* Mo₂WN [P6₃/mmc, hexagonal]: DFT (LDA) density of states within about 0.2 eV of the Fermi energy 0.732 states/eV per atom
* FeGaIn [Pmmm, orthorhombic], in the unit cell of FeGaAl: rMS-RPBEl density of states within about 0.2 eV of the Fermi energy 0.622 states/eV per atom, mean Fermi speed 4.461 10⁵ m/s, near-E_F spin polarization -21.91 %, highest spin magnetic moment among all atomic sites 0.961 μ_B